Relaxed structures from a DFT study of interstitial H in amorphous In-Al oxide (In:Al = 2:1)

They can include metastable forms and reference structures, such as a clean host or a free molecule. Learned potentials proposed many of the starting structures, and made any amorphous part.

A periodic cell (Al20HIn40O90, charge +1), relaxed in r2SCAN:
151
Lattice="12.3794 0 0 0 12.3794 0 0 0 12.3794" pbc="T T T"
In 10.915 8.496 0.044
O 1.07 5.422 0.074
O 9.852 10.341 0.227
O 1.161 2.254 0.329
In 5.665 3.87 0.328
O 4.177 5.357 0.319
O 8.837 7.603 0.268
In 7.945 9.506 0.336
Al 6.309 12.374 0.34
O 4.562 12.319 0.401
In 2.446 4.024 0.56
O 6.204 7.574 0.616
In 11.405 5.4 0.701
In 1.97 8.957 1.27
O 7.58 0.12 1.518
In 9.551 1.06 1.599
In 7.841 6.283 1.646
O 11.594 0.613 1.716
O 11.424 3.425 1.651
In 3.97 1.477 1.795
O 5.844 2.481 1.862
O 2.188 0.121 2.063
O 11.271 7.419 2.102
O 3.81 9.965 2.07
O 9.671 5.399 2.155
O 0.254 9.895 2.185
O 8.669 2.854 2.329
O 7.183 9.944 2.255
In 0.605 2.037 2.487
O 2.658 3.022 2.474
O 6.736 4.845 2.843
In 5.511 8.761 2.781
Al 7.787 11.433 2.916
Al 7.036 3.099 2.97
Al 10.184 3.647 2.966
O 1.685 7.985 3.059
Al 3.236 11.362 3.064
In 11.6 11.418 3.129
O 4.626 0.065 3.209
O 4.396 6.915 3.221
O 9.482 11.941 3.192
O 7.076 7.359 3.253
Al 12.297 8.444 3.291
Al 10.537 6.405 3.51
Al 5.703 5.879 3.897
Al 2.744 6.906 3.908
O 11.027 4.784 4.034
O 1.873 5.394 3.98
O 10.366 2.24 4.167
O 11.193 9.587 4.259
O 0.167 0.542 4.421
O 0.595 3.175 4.381
In 2.893 3.634 4.54
O 12.037 7.007 4.479
O 7.197 11.989 4.486
O 6.888 2.334 4.571
Al 0.264 5.005 4.643
O 4.87 4.469 4.671
O 2.687 10.888 4.687
Al 7.871 7.522 4.823
O 5.437 9.448 4.788
In 5.302 0.862 4.946
O 9.449 6.817 4.864
In 8.853 0.912 5.081
O 8.305 9.193 5.189
O 3.254 1.638 5.276
Al 11.852 2.022 5.292
O 6.487 6.505 5.441
Al 9.96 9.785 5.481
O 2.965 7.374 5.578
In 1.732 0.047 5.78
In 3.732 9.28 5.902
In 6.845 10.48 5.993
O 9.746 11.451 5.952
In 6.196 3.812 6.16
O 0.117 5.229 6.433
O 10.53 1.437 6.537
In 11.298 7.106 6.512
O 2.741 4.283 6.627
O 5.396 11.899 6.585
O 8.181 3.87 6.734
O 0.579 2.122 6.804
O 0.133 11.437 6.9
O 10.498 9.067 7.009
O 7.819 0.965 7.136
O 5.289 2.167 7.08
In 2.043 6.205 7.09
Al 6.048 6.862 7.121
Al 10.874 12.12 7.11
O 0.712 7.817 7.238
In 3.113 2.409 7.398
O 4.95 8.132 7.487
O 7.69 7.238 7.612
Al 6.153 0.728 7.654
O 5.778 5.236 7.743
O 2.901 9.898 7.665
O 2.441 0.462 7.772
In 9.183 2.374 7.899
In 8.69 5.445 7.884
In 0.765 9.682 7.926
O 7.56 10.216 7.93
In 0.038 3.753 8.053
O 10.277 6.783 8.399
In 8.974 8.677 8.414
O 10.342 4.065 8.51
O 10.835 12.348 8.842
O 2.953 6.251 9.034
In 3.424 11.47 9.009
In 0.592 0.525 9.096
O 5.532 0.183 9.227
In 3.787 8.222 9.213
O 3.539 3.083 9.314
O 0.124 5.433 9.345
In 4.521 4.918 9.359
O 1.242 10.941 9.534
O 0.27 2.455 9.67
O 8.152 2.497 9.737
Al 10.756 5.585 9.845
O 1.762 8.455 9.844
In 6.74 10.652 9.785
H 6.626 3.311 10.029
O 8.739 5.55 10.046
O 4.611 10.005 10.043
O 7.954 8.85 10.309
O 8.45 11.861 10.396
O 5.843 3.662 10.509
O 5.325 6.743 10.507
O 11.534 9.609 10.507
O 2.856 0.44 10.565
In 4.535 1.687 10.576
In 1.018 6.683 10.729
Al 8.147 1.115 10.831
In 10.483 11.367 10.761
Al 0.943 9.683 10.867
In 7.451 6.917 11.014
O 12.128 0.253 11.281
In 8.772 3.814 11.305
O 10.781 4.194 11.322
O 11.156 6.672 11.301
O 6.583 1.3 11.592
In 11.755 2.341 11.58
O 9.463 1.727 11.928
O 6.401 10.716 11.964
O 2.051 10.528 12.082
Al 4.726 6.96 12.227
O 0.648 8.338 12.17
In 4.227 10.297 12.174
In 1.63 0.186 12.314
O 3.936 2.667 12.346
O 3.579 8.257 12.302
O 7.423 4.966 12.376

A periodic cell (Al20HIn40O90, charge +1), relaxed in HSE06:
151
Lattice="12.3794 0 0 0 12.3794 0 0 0 12.3794" pbc="T T T"
O 7.452 4.906 0.009
In 10.931 8.481 0.049
O 1.074 5.394 0.059
O 9.858 10.317 0.218
O 1.151 2.254 0.317
In 5.667 3.871 0.302
O 4.18 5.347 0.303
O 8.869 7.614 0.282
Al 6.332 12.35 0.327
In 7.96 9.493 0.356
O 4.598 12.288 0.442
O 6.285 7.474 0.48
In 2.455 4.012 0.552
In 11.417 5.377 0.703
In 1.981 8.966 1.29
O 7.598 0.123 1.504
In 9.551 1.082 1.608
In 7.854 6.267 1.63
O 11.433 3.441 1.691
O 11.583 0.632 1.751
In 3.989 1.482 1.784
O 5.844 2.518 1.853
O 2.194 0.143 2.045
O 9.691 5.402 2.142
O 11.285 7.423 2.105
O 3.797 9.983 2.112
O 0.278 9.913 2.216
O 7.143 9.967 2.245
O 8.675 2.854 2.367
In 0.602 2.058 2.474
O 2.659 3.021 2.464
O 6.754 4.869 2.865
In 5.469 8.822 2.853
Al 7.788 11.444 2.908
Al 7.031 3.121 2.973
Al 10.188 3.654 2.994
O 1.669 7.974 3.052
Al 3.22 11.393 3.075
In 11.602 11.426 3.138
O 4.601 0.1 3.229
O 4.38 6.95 3.232
O 7.028 7.39 3.191
O 9.481 11.946 3.187
Al 12.291 8.451 3.291
Al 10.539 6.417 3.5
Al 5.692 5.904 3.883
Al 2.724 6.909 3.912
O 1.861 5.395 3.995
O 11.008 4.801 4.064
O 10.353 2.247 4.208
O 11.176 9.596 4.244
O 0.158 0.531 4.446
O 0.582 3.172 4.369
In 2.887 3.641 4.536
O 12.022 7.023 4.497
O 7.208 12.009 4.477
O 6.841 2.359 4.567
O 4.855 4.503 4.663
Al 0.254 4.999 4.657
Al 7.848 7.556 4.748
O 2.683 10.914 4.7
O 9.414 6.859 4.787
O 5.421 9.481 4.83
In 5.294 0.887 4.948
In 8.877 0.883 5.085
O 8.271 9.218 5.155
O 3.244 1.655 5.291
Al 11.849 2.016 5.298
O 6.485 6.56 5.412
Al 9.939 9.767 5.458
O 2.926 7.4 5.575
In 1.727 0.058 5.792
In 3.716 9.283 5.915
In 6.846 10.514 5.992
O 9.752 11.431 5.955
In 6.178 3.819 6.14
O 0.119 5.241 6.444
In 11.321 7.118 6.528
O 10.521 1.412 6.562
O 2.724 4.272 6.616
O 5.403 11.927 6.565
O 0.558 2.141 6.798
O 8.149 3.889 6.76
O 0.146 11.418 6.911
O 10.44 9.026 6.98
O 7.814 0.971 7.12
O 5.287 2.181 7.078
In 2.047 6.202 7.077
Al 6.032 6.863 7.098
Al 10.883 12.094 7.114
O 0.712 7.822 7.289
In 3.112 2.411 7.394
O 4.925 8.119 7.475
Al 6.15 0.742 7.644
O 5.724 5.237 7.689
O 7.651 7.2 7.667
O 2.918 9.923 7.67
O 2.427 0.471 7.79
In 9.157 2.385 7.877
In 8.687 5.443 7.906
In 0.814 9.689 7.94
O 7.531 10.208 7.924
In 0.019 3.749 8.054
O 10.271 6.765 8.386
In 8.931 8.66 8.383
O 10.331 4.049 8.514
O 10.865 12.278 8.847
O 2.952 6.239 8.994
In 3.437 11.475 9.019
In 0.58 0.491 9.089
O 5.53 0.182 9.209
In 3.821 8.193 9.227
O 3.552 3.074 9.302
In 4.511 4.912 9.321
O 0.116 5.414 9.357
O 0.269 2.421 9.642
O 1.268 10.928 9.553
O 8.167 2.485 9.738
Al 10.754 5.582 9.848
In 6.755 10.648 9.789
O 1.812 8.432 9.892
H 6.629 3.312 10.031
O 4.62 10.002 10.044
O 8.742 5.553 10.064
O 7.962 8.835 10.283
O 8.472 11.855 10.395
O 5.84 3.664 10.49
O 5.282 6.737 10.459
O 11.571 9.602 10.545
O 2.907 0.412 10.6
In 4.546 1.691 10.561
In 0.999 6.675 10.735
Al 8.16 1.106 10.832
In 10.498 11.34 10.773
Al 0.973 9.665 10.891
In 7.45 6.925 11.017
O 12.133 0.247 11.289
In 8.789 3.801 11.292
O 10.791 4.174 11.331
O 11.17 6.655 11.311
In 11.773 2.332 11.541
O 6.583 1.273 11.572
O 9.464 1.726 11.935
O 6.426 10.693 11.956
O 2.066 10.525 12.103
Al 4.737 6.942 12.198
O 0.67 8.325 12.195
In 4.237 10.304 12.17
In 1.637 0.184 12.309
O 3.942 2.657 12.337
O 3.647 8.276 12.378

A periodic cell (Al20HIn40O90, charge -1), relaxed in r2SCAN:
151
Lattice="12.3794 0 0 0 12.3794 0 0 0 12.3794" pbc="T T T"
O 0.93 5.396 0.1
O 9.901 10.2 0.089
O 6.453 5.986 0.223
In 10.811 8.327 0.232
Al 6.378 0.039 0.334
O 1.111 2.252 0.262
O 3.947 5.411 0.254
O 8.696 7.591 0.295
H 8.001 3.886 0.401
In 5.566 4.05 0.351
In 7.891 9.538 0.364
In 2.382 3.999 0.476
In 11.268 5.088 0.539
O 4.651 12.266 0.473
O 5.77 8.47 0.586
In 1.941 8.962 1.24
O 7.602 0.193 1.569
In 9.625 1.071 1.596
O 11.376 3.28 1.672
In 7.916 6.204 1.689
O 11.648 0.566 1.773
In 4.037 1.497 1.765
O 5.851 2.605 1.833
O 2.212 0.186 2.037
O 9.761 5.374 2.104
O 3.746 9.981 2.107
O 11.155 7.595 2.234
O 0.357 9.941 2.3
O 7.302 9.987 2.33
In 0.678 1.984 2.449
O 2.666 3.024 2.439
O 8.716 2.799 2.457
In 5.509 8.849 2.737
Al 7.837 11.495 2.942
Al 7.062 3.091 2.983
Al 10.234 3.597 3.033
O 6.854 4.846 2.957
O 1.651 7.91 3.001
Al 3.217 11.402 3.053
O 4.622 0.092 3.226
O 4.413 6.904 3.152
O 7.046 7.385 3.16
In 11.662 11.44 3.209
O 9.53 11.979 3.234
Al 12.321 8.484 3.354
Al 10.57 6.424 3.513
Al 5.719 5.914 3.882
Al 2.771 6.901 3.85
O 11.079 4.799 4.016
O 1.9 5.394 3.995
O 10.438 2.244 4.245
O 11.26 9.634 4.334
O 0.635 3.171 4.376
O 0.238 0.528 4.497
In 2.917 3.622 4.514
O 12.041 7.023 4.534
O 7.231 12.014 4.509
O 6.85 2.344 4.571
O 4.881 4.514 4.665
Al 0.305 5.001 4.663
Al 7.865 7.564 4.724
O 2.707 10.912 4.691
O 9.385 6.772 4.763
O 5.438 9.456 4.774
In 5.315 0.87 4.959
In 8.921 0.897 5.09
O 8.342 9.206 5.152
O 3.288 1.655 5.294
Al 11.938 2.02 5.327
O 6.489 6.592 5.406
O 3.008 7.399 5.513
Al 9.987 9.781 5.504
In 1.803 0.03 5.848
In 3.736 9.302 5.928
In 6.855 10.47 5.966
O 9.804 11.44 6.001
In 6.215 3.831 6.144
O 10.616 1.423 6.55
O 0.177 5.234 6.457
O 2.773 4.278 6.593
In 11.405 7.099 6.601
O 5.434 11.904 6.588
O 8.212 3.878 6.698
O 0.641 2.159 6.838
O 10.525 9.02 7
O 0.195 11.452 7.007
O 7.889 0.98 7.06
O 5.356 2.166 7.061
In 2.172 6.228 7.064
Al 6.066 6.906 7.099
Al 10.929 12.127 7.15
O 0.817 7.836 7.259
In 3.202 2.451 7.427
O 4.947 8.151 7.481
Al 6.242 0.736 7.626
O 7.7 7.269 7.624
O 5.828 5.272 7.722
O 2.913 9.937 7.684
O 2.537 0.506 7.792
In 9.269 2.386 7.844
In 8.691 5.476 7.826
O 7.582 10.186 7.88
In 0.099 3.788 8.092
In 0.727 9.668 8.104
O 10.367 4.118 8.447
O 10.28 6.769 8.437
In 9.024 8.686 8.42
O 10.892 0.063 8.863
O 3.049 6.225 8.981
In 3.536 11.5 9.047
In 0.665 0.518 9.053
O 5.656 0.193 9.198
O 3.743 3.139 9.303
In 3.815 8.213 9.268
In 4.688 4.983 9.468
O 0.101 5.423 9.452
O 1.469 11.019 9.59
O 8.374 2.278 9.668
O 0.332 2.446 9.669
In 6.779 10.653 9.745
Al 10.698 5.477 9.875
O 1.782 8.444 9.889
O 8.62 5.555 10.019
O 11.709 9.68 10.015
O 4.68 9.998 10.08
O 8.561 11.726 10.232
O 7.996 8.86 10.277
O 5.268 6.949 10.492
O 3.101 0.543 10.562
In 4.797 1.806 10.557
O 6.045 3.841 10.677
In 10.579 11.304 10.711
Al 8.321 0.951 10.786
In 0.958 6.74 10.822
In 7.389 6.998 10.926
Al 1 9.756 10.859
In 8.28 3.777 11.068
O 12.287 0.143 11.244
O 10.546 4.023 11.208
O 11.041 6.591 11.36
O 6.757 1.276 11.548
In 11.67 2.194 11.484
O 9.691 1.285 11.89
O 6.546 10.851 11.887
O 0.466 8.497 12.139
O 2.152 10.527 12.091
In 1.829 0.222 12.215
O 3.947 2.661 12.33
Al 4.765 7.006 12.32
O 3.352 8.098 12.26
In 4.393 10.118 12.261

A periodic cell (Al20HIn40O90, charge -1), relaxed in HSE06:
151
Lattice="12.3794 0 0 0 12.3794 0 0 0 12.3794" pbc="T T T"
O 0.923 5.374 0.084
O 9.904 10.162 0.058
O 1.099 2.257 0.249
O 6.467 5.987 0.232
In 10.812 8.308 0.245
Al 6.401 0.026 0.321
In 5.565 4.063 0.338
O 3.952 5.415 0.273
O 8.685 7.6 0.303
H 8.004 3.863 0.384
In 7.896 9.539 0.391
In 2.387 4.001 0.477
In 11.267 5.057 0.533
O 4.684 12.248 0.491
O 5.778 8.479 0.596
In 1.941 8.972 1.258
O 7.625 0.195 1.552
In 9.634 1.094 1.605
In 4.05 1.502 1.745
O 11.373 3.284 1.697
In 7.92 6.209 1.705
O 11.647 0.582 1.81
O 5.856 2.627 1.811
O 2.224 0.202 2.015
O 9.772 5.384 2.084
O 3.746 9.994 2.121
O 11.153 7.609 2.239
O 0.373 9.954 2.329
O 7.294 10.007 2.336
In 0.678 2.005 2.43
O 2.663 3.024 2.431
O 8.717 2.808 2.475
In 5.494 8.861 2.74
Al 7.844 11.512 2.937
Al 7.053 3.106 2.977
O 6.845 4.859 2.957
O 1.631 7.901 2.997
Al 10.235 3.6 3.054
O 7.014 7.396 3.141
Al 3.219 11.423 3.052
O 4.607 0.128 3.229
O 4.391 6.917 3.16
In 11.67 11.448 3.225
O 9.536 11.99 3.232
Al 12.31 8.492 3.361
Al 10.566 6.435 3.509
Al 5.697 5.922 3.873
Al 2.751 6.904 3.856
O 11.071 4.813 4.026
O 1.886 5.395 4.014
O 10.422 2.252 4.277
O 11.244 9.646 4.325
O 0.623 3.166 4.361
O 0.229 0.515 4.53
In 2.906 3.625 4.514
O 7.247 12.031 4.503
O 6.801 2.37 4.557
O 12.014 7.042 4.554
O 4.863 4.527 4.663
Al 0.294 4.993 4.678
O 9.338 6.775 4.696
Al 7.836 7.576 4.701
O 2.716 10.938 4.693
O 5.426 9.466 4.777
In 5.306 0.894 4.953
In 8.95 0.86 5.101
O 8.321 9.211 5.146
O 3.28 1.669 5.306
Al 11.934 2.016 5.332
O 6.464 6.609 5.386
O 2.978 7.418 5.513
Al 9.973 9.764 5.494
In 1.808 0.036 5.855
In 3.732 9.303 5.928
In 6.844 10.484 5.947
O 9.819 11.421 6.01
In 6.204 3.836 6.128
O 0.18 5.242 6.468
O 10.608 1.403 6.568
O 2.761 4.269 6.591
In 11.434 7.106 6.633
O 5.44 11.925 6.558
O 8.188 3.888 6.719
O 0.616 2.184 6.832
O 7.885 0.986 7.044
O 10.485 8.985 6.983
O 0.218 11.43 7.014
O 5.359 2.175 7.054
In 2.187 6.223 7.058
Al 6.05 6.899 7.08
Al 10.953 12.109 7.149
O 0.831 7.834 7.303
In 3.214 2.454 7.425
O 4.936 8.139 7.479
Al 6.24 0.74 7.609
O 7.688 7.243 7.592
O 5.812 5.269 7.701
O 2.933 9.959 7.679
O 2.527 0.521 7.804
In 9.248 2.392 7.825
In 8.687 5.472 7.838
O 7.548 10.187 7.865
In 0.078 3.783 8.095
In 0.777 9.672 8.124
O 10.358 4.107 8.447
O 10.269 6.753 8.429
In 8.971 8.672 8.373
O 10.928 0.011 8.863
O 3.088 6.222 8.946
In 0.666 0.494 9.057
In 3.549 11.507 9.054
O 5.654 0.186 9.177
O 3.771 3.13 9.294
In 3.842 8.2 9.28
In 4.7 4.975 9.451
O 0.091 5.417 9.457
O 1.504 11.016 9.606
O 8.411 2.266 9.673
O 0.325 2.421 9.651
In 6.795 10.655 9.746
Al 10.691 5.468 9.875
O 1.818 8.418 9.923
O 8.611 5.554 10.026
O 11.763 9.674 10.012
O 4.687 9.998 10.085
O 7.986 8.834 10.232
O 8.588 11.719 10.233
O 5.271 6.941 10.51
O 3.134 0.528 10.589
In 4.805 1.805 10.557
O 6.045 3.843 10.674
In 10.602 11.265 10.699
Al 8.348 0.941 10.791
In 0.913 6.744 10.833
In 7.391 7.001 10.945
Al 1.031 9.742 10.872
In 8.279 3.77 11.053
O 12.288 0.133 11.248
O 10.552 4.013 11.206
O 11.038 6.58 11.371
O 6.766 1.254 11.523
In 11.673 2.18 11.455
O 9.703 1.293 11.905
O 6.573 10.838 11.879
O 2.154 10.528 12.109
In 1.825 0.22 12.209
O 0.468 8.491 12.154
O 3.948 2.668 12.323
Al 4.769 7.012 12.336
O 3.37 8.118 12.304
In 4.399 10.115 12.266

A periodic cell (Al20HIn40O90, charge +1), relaxed in r2SCAN:
151
Lattice="12.3794 0 0 0 12.3794 0 0 0 12.3794" pbc="T T T"
O 0.845 5.332 0.044
In 10.928 8.475 0.142
H 6.739 1.877 0.215
O 1.061 2.287 0.298
O 8.776 7.676 0.288
O 9.918 10.352 0.312
In 5.551 4.143 0.405
O 3.982 5.49 0.37
In 8.009 9.593 0.416
Al 6.364 12.215 0.43
O 4.642 12.356 0.383
In 2.322 4.04 0.535
In 11.134 5.238 0.572
O 6.085 7.64 0.798
In 1.968 9.004 1.313
O 7.633 0.041 1.579
O 6.008 2.433 1.577
O 11.315 3.348 1.619
In 9.63 1.017 1.653
In 4.005 1.524 1.747
In 7.819 6.363 1.691
O 11.671 0.567 1.778
O 2.242 0.157 2.04
O 3.841 10.008 2.088
O 9.616 5.406 2.182
O 11.143 7.526 2.182
O 0.247 9.899 2.199
O 7.217 9.923 2.323
O 8.676 2.808 2.351
O 2.651 3.031 2.447
In 0.607 2.053 2.474
O 6.579 4.809 2.648
In 5.538 8.724 2.791
Al 7.019 3.076 2.877
Al 10.162 3.627 2.992
Al 7.844 11.391 3.001
O 1.665 7.995 3.078
Al 3.286 11.417 3.065
O 4.66 0.152 3.197
O 4.369 6.915 3.213
In 11.666 11.42 3.21
Al 12.276 8.453 3.312
O 9.53 11.927 3.259
O 7.087 7.292 3.392
Al 10.504 6.418 3.53
Al 5.659 5.843 3.839
Al 2.733 6.918 3.918
O 11.033 4.787 4.003
O 1.867 5.407 3.984
O 10.376 2.24 4.211
O 11.265 9.614 4.333
O 0.591 3.186 4.357
O 0.202 0.547 4.485
O 6.813 2.365 4.486
In 2.858 3.621 4.523
O 12.033 6.998 4.487
O 7.204 12.008 4.517
O 4.837 4.394 4.565
Al 0.257 5.038 4.639
O 2.744 10.934 4.694
O 5.462 9.41 4.821
O 9.453 6.767 4.949
In 5.298 0.893 4.986
Al 7.858 7.485 5.042
In 8.879 0.908 5.094
O 8.336 9.23 5.126
O 3.244 1.639 5.306
Al 11.888 2.033 5.321
O 6.375 6.321 5.432
Al 9.972 9.811 5.487
O 2.983 7.398 5.584
In 1.769 0.055 5.828
In 3.741 9.305 5.918
In 6.853 10.493 5.992
O 9.765 11.472 5.979
In 6.154 3.871 6.117
O 0.139 5.242 6.44
In 11.323 7.134 6.517
O 10.589 1.442 6.587
O 8.165 3.881 6.615
O 2.834 4.324 6.581
O 5.408 11.93 6.637
O 0.628 2.213 6.811
O 10.531 9.105 7.015
O 0.165 11.469 6.96
O 7.822 1.004 7.071
O 5.3 2.211 7.078
In 2.091 6.205 7.096
Al 6.02 6.876 7.075
O 7.75 7.393 7.111
Al 10.885 12.114 7.156
O 0.737 7.813 7.268
In 3.104 2.468 7.411
O 4.975 8.152 7.532
Al 6.18 0.784 7.684
In 8.654 5.532 7.663
O 2.911 9.93 7.679
O 2.439 0.52 7.83
In 9.176 2.422 7.821
O 5.965 5.297 7.854
O 7.569 10.257 7.913
In 0.778 9.684 7.957
In 12.352 3.787 8.063
In 8.96 8.695 8.349
O 10.253 4.149 8.426
O 10.207 6.821 8.351
O 10.825 12.284 8.888
O 3.055 6.228 8.997
In 3.429 11.515 9.038
In 0.566 0.518 9.133
In 3.769 8.219 9.247
O 5.611 0.28 9.304
O 3.584 3.18 9.307
O 12.371 5.424 9.398
In 4.677 4.947 9.466
O 1.281 10.933 9.568
O 8.302 2.252 9.691
O 0.146 2.462 9.659
Al 10.588 5.557 9.82
O 8.54 5.686 9.831
In 6.726 10.63 9.768
O 1.737 8.414 9.876
O 4.608 10.039 10.045
O 7.929 8.835 10.207
O 8.435 11.715 10.473
O 2.931 0.485 10.617
In 4.558 1.828 10.57
O 5.301 6.828 10.609
O 11.551 9.589 10.565
O 5.943 3.662 10.697
In 0.874 6.681 10.773
In 10.528 11.357 10.844
Al 8.364 0.995 10.865
In 8.178 3.932 10.871
Al 0.95 9.672 10.902
In 7.417 7.016 11.056
O 10.339 4.125 11.238
O 12.188 0.249 11.252
O 11.004 6.648 11.31
In 11.6 2.345 11.549
O 6.825 1.269 11.792
O 9.684 1.354 11.959
O 6.4 10.638 11.99
O 2.02 10.559 12.116
O 0.644 8.307 12.217
In 4.187 10.35 12.176
In 1.617 0.234 12.317
O 7.373 5.19 12.347
Al 4.656 7.056 12.307
O 3.521 8.346 12.296
O 3.896 2.755 12.366

A periodic cell (Al20HIn40O90, charge +1), relaxed in HSE06:
151
Lattice="12.3794 0 0 0 12.3794 0 0 0 12.3794" pbc="T T T"
O 0.84 5.313 0.045
In 10.925 8.452 0.143
H 6.747 1.864 0.207
O 1.038 2.286 0.287
O 8.752 7.667 0.279
O 9.912 10.31 0.287
In 5.544 4.135 0.365
O 3.984 5.478 0.367
Al 6.388 12.199 0.42
O 4.67 12.331 0.397
In 2.321 4.029 0.53
In 8.009 9.577 0.455
In 11.129 5.193 0.564
O 6.086 7.628 0.803
In 1.973 9.013 1.324
O 7.648 0.049 1.573
O 6.007 2.458 1.557
In 9.636 1.044 1.671
In 4.012 1.521 1.729
O 11.305 3.351 1.656
In 7.814 6.345 1.688
O 11.665 0.585 1.82
O 2.259 0.163 2.013
O 3.843 10.012 2.102
O 9.633 5.423 2.168
O 11.129 7.569 2.195
O 0.293 9.931 2.249
O 7.2 9.95 2.33
O 8.673 2.816 2.388
O 2.645 3.025 2.436
In 0.594 2.083 2.46
O 6.581 4.821 2.667
In 5.533 8.729 2.798
Al 7.004 3.089 2.875
Al 10.159 3.635 3.026
Al 7.847 11.412 3.002
O 1.653 7.974 3.057
Al 3.287 11.428 3.062
O 4.644 0.179 3.203
O 4.362 6.929 3.221
In 11.672 11.432 3.232
Al 12.276 8.469 3.316
O 9.533 11.939 3.26
O 7.088 7.31 3.368
Al 10.508 6.44 3.526
Al 5.648 5.854 3.839
Al 2.721 6.92 3.915
O 11.021 4.808 4.021
O 1.859 5.408 3.997
O 10.361 2.251 4.253
O 0.577 3.188 4.344
O 11.254 9.626 4.33
O 0.193 0.541 4.517
O 6.748 2.393 4.475
In 2.851 3.627 4.519
O 12.03 7.013 4.495
O 7.221 12.027 4.521
O 4.815 4.432 4.587
Al 0.249 5.042 4.65
O 2.751 10.956 4.697
O 5.45 9.432 4.818
O 9.448 6.792 4.927
In 5.287 0.911 4.981
Al 7.854 7.493 5.018
In 8.912 0.872 5.114
O 8.316 9.239 5.128
O 3.235 1.653 5.315
Al 11.888 2.034 5.331
O 6.377 6.353 5.414
Al 9.961 9.797 5.481
O 2.953 7.425 5.574
In 1.773 0.063 5.829
In 3.74 9.308 5.911
In 6.841 10.505 5.981
O 9.782 11.457 5.988
In 6.148 3.87 6.104
O 0.136 5.255 6.448
In 11.334 7.142 6.524
O 10.585 1.423 6.613
O 8.147 3.892 6.636
O 2.796 4.313 6.574
O 5.414 11.952 6.612
O 0.611 2.237 6.808
O 10.501 9.081 7.003
O 0.187 11.449 6.963
O 7.818 1.018 7.064
O 5.296 2.223 7.076
In 2.096 6.208 7.077
Al 6.019 6.879 7.059
O 7.749 7.376 7.109
Al 10.908 12.095 7.159
O 0.737 7.814 7.297
In 3.104 2.471 7.403
O 4.977 8.154 7.517
Al 6.174 0.793 7.671
In 8.657 5.534 7.666
O 2.935 9.934 7.681
O 2.432 0.525 7.838
In 9.164 2.429 7.813
O 5.951 5.299 7.826
O 7.542 10.258 7.902
In 0.817 9.684 7.957
In 12.343 3.788 8.067
O 10.205 6.806 8.341
In 8.93 8.687 8.317
O 10.252 4.14 8.425
O 3.1 6.24 8.937
O 10.861 12.228 8.89
In 3.436 11.519 9.045
In 0.568 0.489 9.137
In 3.782 8.221 9.232
O 5.595 0.29 9.287
O 3.588 3.189 9.289
In 4.682 4.951 9.437
O 12.368 5.41 9.418
O 0.137 2.429 9.638
O 1.304 10.913 9.572
O 8.341 2.248 9.706
Al 10.585 5.547 9.815
O 8.539 5.681 9.833
In 6.745 10.622 9.771
O 1.765 8.382 9.912
O 4.615 10.041 10.046
O 7.916 8.807 10.163
In 4.543 1.839 10.543
O 8.456 11.717 10.465
O 2.947 0.475 10.63
O 5.303 6.814 10.62
O 11.577 9.573 10.577
O 5.938 3.659 10.674
In 0.838 6.683 10.798
In 10.54 11.32 10.838
Al 8.389 0.99 10.877
In 8.178 3.932 10.858
Al 0.969 9.654 10.913
In 7.413 7.014 11.055
O 10.341 4.103 11.238
O 12.191 0.226 11.256
O 10.999 6.627 11.327
In 11.6 2.318 11.511
O 6.842 1.26 11.791
O 9.699 1.353 11.979
O 6.428 10.623 11.984
O 2.031 10.554 12.12
O 0.642 8.305 12.241
In 4.195 10.345 12.178
In 1.618 0.229 12.314
O 7.371 5.169 12.341
Al 4.658 7.05 12.316
O 3.541 8.353 12.331
O 3.888 2.744 12.35
